First-principles data

CoLiK2F6 in C2/m was studied in r²SCAN+U, where its largest local moment equals 3.16 μB, its μ_0M_s equals 0.00 T and its energy advantage of parallel spin alignment over the best alternative arrangement equals -1 meV per magnetic atom.